We ran r2SCAN+rVV10 on amorphous Ga40In32Zn28 oxide (remark: a learned potential made the glass) and found that its high-frequency dielectric constant is 4.04 and its ε_s is 14.0.

When arsenic-selenium-sulfur glass (25 at.% As, 70 at.% Se and 5 at.% S) is calculated with r2SCAN+rVV10 (remark: a learned potential made the glass), the high-frequency dielectric constant is 7.71 and the ε_s is 10.2.

When Al-Hf-O glass (cation ratio Al:Hf = 56:44) is calculated with r2SCAN+rVV10 (remark: a learned potential made the glass), the high-frequency dielectric constant is 3.58 and the ε_s is 14.3.

We ran r2SCAN+rVV10 on Hf₂₂.₅Lu₁₆.₄Si₂O₂₉.₅N₂₉.₅ glass (remark: a learned potential made the glass) and found that its high-frequency dielectric constant is 5.44 and its ε_s is 21.5.

When amorphous Zr41Si33Hf26 oxide is calculated with r2SCAN+rVV10 (remark: a learned potential made the glass), the high-frequency dielectric constant is 3.70 and the ε_s is 13.7.

We ran r2SCAN+rVV10 on Hf₂₁.₆Mg₁₅.₂Sr₃.₂O₅₆.₃N₃.₆ glass (remark: a learned potential made the glass) and found that its high-frequency dielectric constant is 3.92 and its ε_s is 17.2.

When amorphous In58Ga30Sn12 oxide is calculated with r2SCAN+rVV10 (remark: a learned potential made the glass), the high-frequency dielectric constant is 4.20 and the ε_s is 14.6.

We ran r2SCAN+rVV10 on amorphous Hf61Nb39 oxide (remark: a learned potential made the glass) and found that its high-frequency dielectric constant is 4.43 and its ε_s is 19.7.

We ran r2SCAN+rVV10 on (Sn₀.₇₃Zr₀.₂₇)O₂ glass (remark: a learned potential made the glass) and found that its high-frequency dielectric constant is 4.22 and its ε_s is 15.7.

When Ta-Si-Al-O glass (cation ratio Ta:Si:Al = 69:23:8) is calculated with r2SCAN+rVV10 (remark: a learned potential made the glass), the high-frequency dielectric constant is 3.52 and the ε_s is 12.5.

When Zn-Al-Si-Sn-O glass (cation ratio Zn:Al:Si:Sn = 57:18:18:7) is calculated with r2SCAN+rVV10 (remark: a learned potential made the glass), the high-frequency dielectric constant is 3.41 and the ε_s is 10.7.

When germanium-antimony-tellurium glass (8 at.% Ge, 39 at.% Sb and 53 at.% Te) is calculated with r2SCAN+rVV10 (remark: a learned potential made the glass), the high-frequency dielectric constant is 22.6 and the ε_s is 57.5.

We ran r2SCAN+rVV10 on Si-B-O glass (cation ratio Si:B = 51:49) (remark: a learned potential made the glass; the cells have voids) and found that its high-frequency dielectric constant is 2.11 and its ε_s is 3.52.

When Sn-In-Si-W-O glass (cation ratio Sn:In:Si:W = 64:17:10:9) is calculated with r2SCAN+rVV10 (remark: a learned potential made the glass), the high-frequency dielectric constant is 4.14 and the ε_s is 15.1.

When germanium-antimony-selenium-sulfur glass (16 at.% Ge, 21 at.% Sb, 40 at.% Se and 23 at.% S) is calculated with r2SCAN+rVV10 (remark: a learned potential made the glass), the high-frequency dielectric constant is 7.13 and the ε_s is 13.8.

We ran r2SCAN+rVV10 on La-doped HfO₂ glass (18 cation % La) (remark: a learned potential made the glass) and found that its high-frequency dielectric constant is 4.38 and its ε_s is 23.0.